Computed values

Crystal, Symmetry, Method, Incompressibility [GPa]
Ca2MgZnAs2Cl2, P3m1, r2SCAN, 22